crystal; space group; case; theory; remark; binding energy of interstitial He to the vacancy (positive if they attract, without zero-point energy) [eV]; binding energy of interstitial He to the vacancy (positive if they attract, with zero-point energy from r2SCAN) [eV]
cubic rhodium aluminide; Pm-3m; one He atom captured by the Al monovacancy, He coordination: 8 Rh + 6 Al; RPBE on rescaled r2SCAN geometries; not checked against measurements; 3.65; 3.68
cubic cobalt monosilicide; P2_13; one He atom captured by the Co monovacancy, He coordination: 7 Si + 6 Co; RPBE on rescaled r2SCAN geometries; not checked against measurements; 3.57; 3.56